copper zirconium sulfide Cu4ZrS4 (I-42m), biaxially strained by +0.8% in the (110) plane
functional: DFT-HSE06
calculated band gap Eg: 2.9 eV

ZnAl2GeO6 (P-3m1)
functional: r²SCAN+D3(BJ)
atomic volume: 10 A^3/atom